Simulation summary

compound, symmetry, case, functional, remark, specific surface energy [J/m2]
Mo2AlC, R3m, "(11-20) surface, 9.0 Å film", DFT (PBEsol), -, 2.76
(100) ScHf₂Si₂ surface, "P4/mbm, #127", 14.0-Å-thick slab, HSE03+SOC, doubtful: it includes the strain energy of another functional's geometry, 2.18
(100) FrAuSe surface, "Cmcm, #63", 14.6-Å-thick slab, sX-LDA, doubtful: it includes the strain energy of another functional's geometry, 0.18
(112̄0) SrMgNiGa surface, "R3m, #160", 8.5-Å-thick slab, r2SCAN meta-GGA, -, 0.90
MgTe, P42/mnm, "(100) surface, 3.9 Å film", DFT (PBEsol), -, 0.27
(100) WRhNi₆ surface, "I4/mmm, #139", 5.5-Å-thick slab, r2SCAN meta-GGA, doubtful: it includes the strain energy of another functional's geometry, 2.65
Pd2Bi, P-62m, "(10-10) surface, 13.3 Å film", r2SCAN+SOC, doubtful: it includes the strain energy of another functional's geometry, 0.81
(112̄0) VMo₂C₂ surface, "R3̄m, #166", 7.4-Å-thick slab, HSE06 hybrid DFT, doubtful: it includes the strain energy of another functional's geometry, 3.12
magnesium monosulfide (MgS), "P4₂/mnm, #136", "(100) face, 10.2-Å-thick slab", PET-OMat-S (machine-learned potential), -, 0.40
(110) CaYAgAl surface, "F4̄3m, #216", 10.2-Å-thick slab, HSE06 hybrid DFT, doubtful: it includes the strain energy of another functional's geometry, 0.90
TaNb6Mo2, C2/m, "(100) surface, 4.9 Å film", SevenNet-0 (machine-learned potential), -, 2.75
(112̄0) GeSi₆C surface, "R3m, #160", 9.2-Å-thick slab, DFT-LDA, doubtful: it includes the strain energy of another functional's geometry, 1.35
(001) tetragonal yttrium dicarbide surface, -, 15.4-Å-thick slab, DFT-LDA, doubtful: it includes the strain energy of another functional's geometry, 1.35
(001) BaCdS₂ surface, "Pnma, #62", 20.7-Å-thick slab, DFT (PBEsol), -, 0.52
(112̄0) Ti₄Ru surface, "R3̄m, #166", 6.6-Å-thick slab, DFT (PBEsol), -, 2.27
(101̄0) Zr₂In surface, "P6₃/mmc, #194", 8.7-Å-thick slab, HSE06 hybrid DFT, doubtful: it includes the strain energy of another functional's geometry, 1.88
Sc3CuZn3Si2, P-62m, "(10-10) surface, 5.5 Å film", r2SCAN meta-GGA, -, 1.75
(112̄0) InAu₂Sb surface, "R3̄m, #166", 8.3-Å-thick slab, r2SCAN meta-GGA, -, 0.55
Ti2Te3, C2/m, "(100) surface, 18.0 Å film", HISS, doubtful: it includes the strain energy of another functional's geometry, 0.02
(100) Ti₆C₂N surface, "P4₂/mnm, #136", 9.9-Å-thick slab, SevenNet-0 (machine-learned potential), -, 2.42
LaPt2SnP, P4/nmm, "(110) surface, 4.5 Å film", DFT (PBEsol), -, 1.00
Na2AgPO4, I-42m, "(100) surface, 9.6 Å film", DFT (PBEsol), -, 0.70
(110) Fe₄Ir surface, "I4/m, #87", 9.1-Å-thick slab, DFT (PBEsol), -, 3.04
(110) YAlC surface, "Cmcm, #63", 6.5-Å-thick slab, DFT (PBEsol), -, 2.03
(112̄0) BeHgZn₂S₄ surface, "R3m, #160", 7.5-Å-thick slab, HSE06 hybrid DFT, -, 0.25
(100) Y₄SiAs₂Se surface, "I4̄m2, #119", 11.5-Å-thick slab, MACE-MPA-0 (machine-learned potential), -, 0.73
Ga3Al2P5, C2, "(100) surface, 17.2 Å film", r2SCAN meta-GGA, -, 1.49
purple plague (gold dialuminide), -, "(311) face, 9.1-Å-thick slab", r2SCAN meta-GGA, -, 1.64
(110) PtZnIn surface, "F4̄3m, #216", 6.5-Å-thick slab, r2SCAN+SOC, doubtful: it includes the strain energy of another functional's geometry, 1.03
(100) Rh₂Ge surface, "Pnma, #62", 10.8-Å-thick slab, DFT (PBEsol), -, 2.09
(110) Mn₂Fe₂PdNi₃ surface, "P4/mmm, #123", 5.6-Å-thick slab, PET-OMat-S (machine-learned potential), -, 1.95
(110) Hf₄PdCu surface, "P4/mmm, #123", 11.2-Å-thick slab, r2SCAN+D3(BJ)-ATM, -, 2.18